When the N dopant at the O site of amorphous Ga-Zn-O with cation ratio Ga:Zn = 5:1 (defect of charge 0, nitrogen–gallium bonds 1.88, 1.91 and 1.93 Å long) is calculated with r2SCAN meta-GGA (remark: a learned potential made the glass), the Bader charge q_Bader of that N is -1.17 e.
When the La-Li pair (La_Hf–Li_i) in baddeleyite-type hafnium oxide (charge +1, spin 1/2, about C1 symmetry, nucleus: La with 7 O at 2.23 to 2.47 Å, part of the defect, 4.44 Å from the atom with the most spin) is calculated with PBEsol on HSE06 geometries (remark: the isotropic part lacks core polarization), the isotropic HFCC for lanthanum-139 is 53.4 MHz and the axial component T of the ¹³⁹La A-tensor (A∥ = a_iso + 2T) is 26.7 MHz.
When GaAlAs2:Mg (P-4m2, 12.5% of Ga sites, [Mg] = 1.4×10²¹ cm⁻³) (long-range-ordered alloy, regularly spaced neutral dopants, constrained to the pristine r2SCAN cell) is calculated with r2SCAN meta-GGA (remark: not checked against measurements), the average relative change in lattice parameter for an unconstrained cell is 0.316 %, the relative change in lattice parameter c on relaxing the cell is 0.315 %, the lattice strain perpendicular to the c axis upon cell relaxation is 0.317 %, the dopant-induced linear strain normalized to dopant density is 2.31 Å^3 and the calculated energy gap change attributable purely to doping-induced lattice strain is -0.030 eV.
When the band of the bend of OH bonded to Hf and two Zr (the higher in wavenumber of 2 such; one mode per cell) at the reacting site after the step O-H* + O-HfCl3* → (O)2HfCl2* + HCl (earlier: HfCl4 binds at O-H and loses Cl as HCl) on hydroxylated monoclinic ZrO2(-111), with 4.5 bridging OH per nm² (1.3 nm² cell) is calculated with DFT (PBEsol) (remark: not checked against measurements; the product may have lower forms; rough, from few k-points), the absolute IR intensity A per cell (E ∥ surface, both directions summed) is 240 km/mol.
When an O atom (neighbours Ga at 1.82 Å (which has 5 O), Ga at 1.92 Å (5 O), Ga at 1.98 Å (5 O); 2.2 Å from the defect) at an O vacancy (charge 0; the missing O was bonded to 3 Ga; nearest metals Ga at 1.4 Å, Ga at 1.5 Å, Ga at 2.8 Å, Ga at 3.2 Å and Ga at 3.3 Å) in Ga2O3 (amorphous) (spectral broadening 1 eV, measured ZnO peak used as the energy calibration standard) is calculated with r2SCAN with a full core hole (remark: such values missed their lab check; a learned potential made the glass), the photon energy at which the O K-edge absorption cross section first reaches 0.25 Mb is 533.05 eV, the center of mass of the O K-edge XAS spectrum between 528 and 548 eV is 538.98 eV, the oxygen K-edge absorption peak energy (1st of 3 peaks) is 535.0 eV, the photon energy of O K-edge absorption peak 2 of 3 is 538.6 eV and the O K-edge absorption peak energy (3rd of 3 peaks) is 540.8 eV.
When the reaction Ge-Ge + H2O → Ge-OH + H-Ge of one molecule with one Ge-Ge bond in amorphous GeSe (at one 2.56 Å bond picked as typical, with the attacked Ge bonded to 1 Se and 2 Ge, and the leaving Ge to 1 Se and 3 Ge at angles of 98°, 128° and 132° to the bond) is calculated with transition-state theory on r2SCAN+rVV10 (remark: not checked against measurements; a learned potential made the glass; other bonds change too; includes the molecule's move from another atom, where it may react more easily; the attacked bond doesn't fully break; no tunnelling or back reaction), the log10 of the pre-exponential factor in s⁻¹ at 25 °C, including the zero-point contribution is 14.9, the log10 of the first-order rate constant in s⁻¹ at 400 °C for a molecule adjacent to the bond is 1.0, the log10 of the pre-exponential factor in s⁻¹ at 400 °C, including the zero-point contribution is 13.8, the log10 of the first-order rate constant in s⁻¹ at 900 °C for a molecule adjacent to the bond is 6.1 and the log10 of the pre-exponential factor in s⁻¹ at 900 °C, including the zero-point contribution is 13.5.
We ran r2SCAN+rVV10 on the removal of one surface atom as NbF5(g) on initially bare Nb(110), after adsorbing 9.8 F per nm² (0.92 nm² cell) (remark: not checked against measurements; an upper bound) and found that its removal energy at the easiest site found, with any ligands taken from the surface is 8.34 eV.
We ran r2SCAN on HSE06 geometries on the Li-Y pair (LiAl–YAl) in aluminum nitride (charge -1, spin 1/2, about Cs symmetry, nucleus: Al with 4 N at 1.87 to 1.90 Å, 3.09 Å from the atom with the most spin) (remark: the isotropic part lacks core polarization) and found that its ²⁷Al isotropic hyperfine coupling constant is 3.41 MHz and its ²⁷Al anisotropic hyperfine constant b (A∥ = a + 2b) is 0.35 MHz.
When an O atom (bonded to 3 Ga and 1 Zn at 1.85 to 2.29 Å) in gallium zinc oxide (amorphous, 2 Ga per 1 Zn) (undefected host, quenched structure no. 3) is calculated with HSE06 on r2SCAN geometries (remark: such values missed their lab check; a learned potential made the glass), the ¹⁷O QCC (C_Q) is 2.41 MHz.
When the etch step (*Ge)2(*GeF)GeF + HCl(g) → (*Ge)2GeClF + *GeHF (HCl breaking the Ge-Ge dimer bond) on F-terminated Ge(100)-(2×1) (one F per dimer atom) (1.28 nm² supercell) is calculated with rev-vdW-DF2//r2SCAN+rVV10 (remark: not checked against measurements), the reactant adsorption energy (negative if bound) is -0.31 eV and the E(product) − E(separated reactants) is -0.91 eV.
When Pca2₁ Hf0.5Zr0.5O2 with 6.25% Na on cation sites, compensated by vacancies on 4.69% of O sites (0 GPa, Hf15Zr15Na2O61 quasirandom supercell, single configuration, single domain, 1-axis on the long axis, 3-axis on the polarization vector as defined from cubic fluorite) is calculated with HSE06 hybrid DFT (remark: not checked against measurements), the elastic stiffness constant C11 is 277 GPa, the elastic stiffness constant C22 is 368 GPa, the elastic stiffness constant C33 is 383 GPa, the elastic stiffness constant C23 is 127 GPa, the elastic stiffness constant C13 is 96 GPa and the elastic stiffness constant C12 is 132 GPa.
We ran binary-encounter-Bethe (BEB) theory on G0W0 levels//ωB97X-D3(BJ) on gaseous BMe3 (name: trimethylborane) (remark: this method missed its lab check) and found that its maximum of the total ionization cross section σ_ion(E) for electron collisions is 11.8 Å².
When the reaction Zn-O + H2 → Zn-H + H-O of one molecule with one Zn-O bond in amorphous Zn2SiO4 (at one 3.36 Å bond picked for a low transition state, with the attacked Zn bonded to 3 O, and the leaving O to 1 Si and 2 Zn at angles of 65°, 113° and 139° to the bond) is calculated with PBE0-D3(BJ) on r2SCAN+rVV10 geometries (remark: not checked against measurements; a learned potential made the glass; other bonds change too; the search is unsure in glasses with a metal; counted from a lower form of the glass), the insertion energy of the intact molecule from the gas phase to a site beside the bond in the empty glass is -0.29 eV.
When the reaction TiCpCl3* → Ti(cyclo[CCHCHCHCH])Cl3* + H* on Al-terminated γ-TiAl(110) precovered with 17.5 Al per nm² (1.37 nm² cell) is calculated with r2SCAN+rVV10//rev-vdW-DF2 (remark: the same calculation in rev-vdW-DF2 missed its lab check on clean surfaces' barriers; the energy of spin polarization is rev-vdW-DF2's; an adsorbed state may be short-lived; the barrier may be too low, as DFT didn't follow the whole path; the saddle is mainly another motion than the bond's breaking; the slab's lower magnetic state isn't used), the activation energy from the adsorbed reactant is 1.31 eV.
We ran rev-vdW-DF2 on the band of the Hf-O stretch of O bonded to Hf and La (mixed with the motion of the slab's own bonds; one mode per cell) at the reacting site after the step La-O-H* + Hf(NMe2)4 → La-O-Hf(NMe2)3* + HNMe2 (earlier: LaCp3 binds at O-H and loses Cp as CpH, then H2O replaces the grafted group's Cp with OH, releasing CpH (twice)) on α-cristobalite SiO2(101) with 4.9 single silanols per nm² (1.6 nm² cell) (remark: other bonds also changed, which the equation doesn't show; the product may have lower forms) and found that its mean bond distance of the stretching bonds is 1.895 Å.
When the product adduct in the gas-phase ligand-exchange reaction of InF3 with SiH2Cl2 to give InHF2 and SiHCl2F (singlet spin state) is calculated with ωB97X-D3(BJ), the r_In–F (bond cleaved in the reaction) is 2.37 Å, the In-F MBO (bond broken on reaction) is 0.14, the r_Si–H (bond cleaved in the reaction) is 4.71 Å, the Si-H MBO (bond broken on reaction) is 0.00, the d(In–H) for the bond formed by the reaction is 1.68 Å and the Mayer bond order of the new In–H bond made by the reaction is 0.97.
When a neutral O atom on As's site in clean GaAs(111)B-(2×2) surface (surface cell area 1.66 nm²) is calculated with rev-vdW-DF2//r2SCAN+rVV10 (remark: r2SCAN+rVV10 missed its lab check; includes a rearrangement of the surface; the dopant has lost some of that site's bonds), the energy of segregation from the 5th atomic layer into an adatom's place (negative when favoured) is 0.47 eV and the surface segregation energy from the fifth atomic layer to an adatom-bearing site (negative if favourable) is -0.25 eV.
We ran r2SCAN meta-GGA on Mn on W's site in W2C (space group P-31m) and found that its QTAIM atomic charge q(Mn) is 0.87 e, its local magnetic moment on Mn is 3.26 μ_B, its Ω_rel is -1.4 Å^3 and its minimum Mn-C distance is 2.05 Å.
We ran DD-PBE0 on HSE06 geometries on the Fe-In pair (FeGa–InGa) in gallium nitride (charge 0, spin 5/2, about Cs symmetry, nucleus: Ga with 4 N at 1.94 to 1.96 Å, 3.19 Å from the atom with the most spin, mean of 2 alike) (remark: the isotropic part lacks core polarization) and found that its ⁶⁹Ga isotropic hyperfine coupling is 6.81 MHz and its dipolar hyperfine coupling T(⁶⁹Ga) (A∥ = A_iso + 2T) is 1.02 MHz.
We ran HSE06 hybrid DFT on N on Si's site with added H near the interface of SiO2 on Si0.75Ge0.25(001) strained to Si (z = 8.1 Å into Si0.75Ge0.25, with z = 0 at interface 1) (remark: one site in one model; shallow levels aren't counted; the passivant doesn't stay bonded at the defect) and found that its q (E_VBM ≤ EF ≤ E_CBM, Si0.75Ge0.25) is 0.00 e.
When a substitutional Cd impurity at the Si site (CdSi) in β-silicon nitride (charge -1, spin 1/2, about Cs symmetry, nucleus: Si with 4 N at 1.72 to 1.73 Å, 1.73 Å from the atom with the most spin, the higher in isotropic coupling's size of 2 such) is calculated with HSE06 hybrid DFT, the net spin within the atom's Voronoi cell is 0.001 electrons, the PAW-sphere s spin population of the atom is -0.003 electrons, the atomic p spin population ρp (PAW sphere) is -0.008 electrons and the Nd↑ − Nd↓ in the atom's PAW sphere is 0.006 electrons.
We ran DFT (PBEsol) on random substitution of aluminum by gallium in aluminum (space group Fm-3m) (5.8 for every 100 atomic sites of the perfect crystal) and found that its g(EF), electronic density of states per atom at the Fermi level is 0.40 states/(eV atom).
We ran ωB97M-V//ωB97X-D3(BJ) on the metathesis reaction SiH3N(CH3)2 + SiF4 → SiH2FN(CH3)2 + SiHF3 in the gas phase (remark: not checked against measurements) and found that its singlet TS enthalpy relative to isolated reactants (T = 298 K) is 127.5 kJ/mol.
When Nb(CH3)3Cl2/Si-terminated NbSi2(10-12) with an Cl precoverage of 7.8 nm⁻² (1.53 nm² surface supercell) is calculated with optB88-vdW//rev-vdW-DF2 (remark: the same calculation in rev-vdW-DF2 missed its lab check on clean surfaces; the surface itself rearranges; an adsorbed state may be short-lived; the layer has a lower arrangement that the search missed; it binds differently on the clean surface), the adsorption energy difference from the bare surface (positive if weaker) is 0.91 eV.